DFT results

r2SCAN on r2SCAN+rVV10 geometries predicts that a C atom (bonded to H, O and 2 C; one of 4 alike) of intact adsorbed Ti(OiPr)4 on clean (100)-oriented MgO surface (coverage 0.57 per nm²) has a ground-state Bader charge of C of 0.60 e, a QTAIM charge of C in the presence of the core hole, including the hole's charge of -0.54 e, an adsorbate Bader electron gain in the core-hole state (overstates charge transfer) of 0.14 and a max–min spread in initial-state C 1s chemical shifts among like atoms of 0.22 eV.
r2SCAN on r2SCAN+rVV10 geometries predicts that a surface Cu atom (bonded to 11 Cu, and to Mo of the adsorbate; 1.1 Å below the adsorbate-free surface's top heavy atom) beside the adsorbed product of the step MoCl5 → MoCl4* + Cl* on bare Cu(110) slab (coverage 0.93 per nm²) (remark: the product may have lower forms) has a ground-state Bader charge of Cu of -0.02 e and a QTAIM charge of Cu in the presence of the core hole, including the hole's charge of 0.51 e.